| Crystal | Symmetry | Case | Functional | Remark | Result |
|---|---|---|---|---|---|
| AlInAgZr | Pmmm | using the ZrZnInAl cell parameters | WC | - | N(E) within ~0.2 eV of EF 0.379 states/eV per atom; ⟨vF⟩ 5.790 10⁵ m/s |
| CoAl | P213 | - | PBEsol | - | N(E) within ~0.2 eV of EF 0.816 states/eV per atom |
| PdMg2 | I4/mmm | using the Ti2Pd cell parameters | r2SCAN | - | N(E) within ~0.2 eV of EF 0.317 states/eV per atom; ⟨vF⟩ 8.871 10⁵ m/s; Drude plasma energy ħω_p averaged over directions 7.257 eV; ħω_p,ab 7.606 eV; ωp ∥ c 6.505 eV; bulk resistivity × MFP, directional mean 9.825 10⁻¹⁶ Ω m² |
| Co2CaO6 | P-31m | +2.25% axial strain in the [11-20] direction | r2SCAN | doubtful: the cells may differ in a second way, such as a distortion that only some of them made, so their differences needn't come from the stated change | N(E) within ~0.2 eV of EF 0.471 states/eV per atom; strain energy 1.899 meV per atom |
| Ni2LaCaSi4 | Amm2 | ε_biax = +2% in the (100) plane | r2SCAN | - | N(E) within ~0.2 eV of EF 0.403 states/eV per atom; strain energy 8.472 meV per atom; mean in-plane stress σ∥ (positive = tensile) 3.797 GPa |
| AgNb5 | P4/mmm | using the Nb5Cu cell parameters | r2SCAN | - | N(E) within ~0.2 eV of EF 0.891 states/eV per atom |
| ZnPd2MgLa | I-4m2 | - | PBEsol | - | N(E) within ~0.2 eV of EF 0.487 states/eV per atom; Drude plasma energy ħω_p averaged over directions 4.725 eV; ħω_p,ab 4.830 eV; ωp ∥ c 4.507 eV; bulk resistivity × MFP, directional mean 14.14 10⁻¹⁶ Ω m²; bulk resistivity × MFP, basal plane 13.76 10⁻¹⁶ Ω m² |
| Rh2AlSc | Fm-3m | - | mBEEF | - | N(E) within ~0.2 eV of EF 0.114 states/eV per atom |